According to r2SCAN meta-GGA, ScZn2Ge2 in P63/mmc (no spin) has a theoretical density of 5.65 g/cm3, a cohesive energy of 3.22 eV per atom and a density of states at the Fermi level of 0.488 per eV per atom. At the r2SCAN+rVV10 level, bismuth orthoborate in R3m shows a theoretical density of 7.44 g/cm3, a formation energy ΔEcp relative to the most competing phases of 46 meV per atom and a cohesive energy of 5.44 eV per atom. At the r2SCAN meta-GGA level, LiTa3N4 in Pmma shows a theoretical density of 12.52 g/cm3, a formation energy ΔEcp relative to the most competing phases of 14 meV per atom, a cohesive energy of 6.94 eV per atom and a density of states at the Fermi level of 0.06 per eV per atom. At the r2SCAN+rVV10 level, La2V5Sb3 in Amm2 shows a theoretical density of 6.50 g/cm3, a formation energy ΔEcp relative to the most competing phases of 133 meV per atom, a cohesive energy of 4.75 eV per atom and a density of states at the Fermi level of 0.51 per eV per atom.